We ran RPBE//r2SCAN+rVV10 on the etch step (*O)2SiF2 + SF4(g) → (*O)SiF3 + *OSF3 (SF4 breaking the Si-O back bond) on α-quartz SiO₂(0001) with a silanol number of 9.7 OH/nm² (all geminal) (1.44 nm² supercell) (remark: not checked against measurements) and found that its initial-state adsorption energy Ead (negative for binding) is -0.09 eV, its product energy minus the sum of the isolated reactant energies is 2.80 eV and its reaction energy ΔE at the best site identified (product minus isolated reactants) is 2.80 eV.
When the etch step (*Si)3Si• + CH3Cl(g) → (*Si)3SiCl + CH3(g) (the dangling bond taking Cl from CH3Cl) on H-terminated Si(111) (one H per surface Si atom) (1.15 nm² supercell) is calculated with HSE06-D3(BJ)//r2SCAN+rVV10 with a CCSD(T) cluster correction (remark: not checked against measurements), the initial-state adsorption energy Ead (negative for binding) is -0.22 eV, the energy of the separated products relative to the separated reactants is -0.59 eV, the energy change on forming the adsorbed products from the separated reactants is -0.63 eV and the energy required to desorb the volatile reaction product is 0.04 eV.
We ran RPBE//r2SCAN+rVV10 on the etch step (*N)SiF3 + HF(g) → *NH + SiF4(g) (HF breaking the last Si-N back bond; once the site has reacted with 2 HF) on β-Si3N4(0001) with 6.0 OH and 6.0 NH per nm² (1.50 nm² cell) (remark: not checked against measurements; the reference surface relaxed to a lower form; the surface is metastable, as it has a lower form) and found that its initial-state adsorption energy Ead (negative for binding) is -0.36 eV, its energy of the separated products relative to the separated reactants is -1.20 eV, its energy change on forming the adsorbed products from the separated reactants is -0.98 eV and its energy required to desorb the volatile reaction product is -0.22 eV.
When the etch step (*Si)2(*SiF)GeF + HF(g) → (*Si)(*SiF)GeF2 + *SiH (HF breaking the Ge-Si back bond) on Si₀.₅Ge₀.₅(100)(2×1) with one F per dimer atom (reactant-state bonds at one Ge centre: r(Ge–F) = 1.74 Å, r(Ge–Si) = 2.40/2.41/2.46 Å, cell area = 1.22 nm²) is calculated with ωB97M-V//r2SCAN+rVV10 (remark: not checked against measurements; one random arrangement of the alloy), the binding energy of the reactant on the surface before reaction (negative if bound) is -0.57 eV and the reaction energy with the separated reactants as the zero of energy is 0.01 eV.
We ran HSE06-D3(BJ)//r2SCAN+rVV10 with a ωB97M-V cluster correction on the reaction SiCl2(g) → SiCl2* (addition to dangling bonds; the Si atom bridges the two sites) at the two atoms of one dimer (bare Ge and bare Ge) on Ge(001)-(2×1) with all other surface sites capped by H (surface cell area 2.56 nm²) (remark: not checked against measurements; one of the step's bonds has already formed) and found that its pre-reaction adsorption energy, negative when bound is -1.25 eV.
We ran rev-vdW-DF2//r2SCAN+rVV10 on the reaction SiH2Cl2(g) → SiHCl2* + H* (dissociative adsorption) at the two atoms of one dimer (bare Ge and bare Ge) on clean Ge₀.₈₇₅Sn₀.₁₂₅(001)-(2×1) with ain-plane = a_Ge (ε = −1.9%) (surface cell area 2.56 nm²) (remark: not checked against measurements; one random arrangement of the alloy) and found that its pre-reaction adsorption energy, negative when bound is -0.34 eV and its reaction energy with the separated reactants as the zero of energy, to the product is -1.28 eV.
When the etch step *HfF3 + HF(g) → *HfF3-F + H (on 1 O) (HF splitting its H-F bond; once the site has reacted with 3 HF) on clean surface of amorphous HfO₂ (surface unit cell of 1.19 nm²) is calculated with ωB97M-V//r2SCAN+rVV10 (remark: not checked against measurements; one patch of a glass that a learned potential made), the binding energy of the reactant on the surface before reaction (negative if bound) is -1.25 eV.
When the reaction CH3(g) + H* → CH4(g) (abstraction by a radical) at a surface C atom at a step's edge on hydrogen-terminated 4H-SiC (0001) with bilayer-height steps (surface cell area 2.62 nm²) is calculated with rev-vdW-DF2//r2SCAN+rVV10 (remark: not checked against measurements), the pre-reaction adsorption energy, negative when bound is -0.17 eV, the overall reaction energy, from separated reactants to separated products is -0.36 eV, the pre-desorption reaction energy, from separated reactants to adsorbed products is -0.50 eV and the E_des (product) is 0.15 eV.
When the reaction N-H* + MgCp2 → N-Mg(C5H5)* + CpH (first ligand exchange) on AlN(101̄0) with full NH₂ coverage of the surface Al sites and full H coverage of the surface N sites (one per site) (surface cell area 0.93 nm²) is calculated with rev-vdW-DF2//r2SCAN+rVV10 (remark: not checked against measurements), the pre-reaction adsorption energy, negative when bound is -0.96 eV, the overall reaction energy, from separated reactants to separated products is 0.13 eV, the energy change from the separated reactants to the separated products, at the energetically preferred site found is -0.21 eV, the pre-desorption reaction energy, from separated reactants to adsorbed products is -0.22 eV and the E_des (product) is 0.35 eV.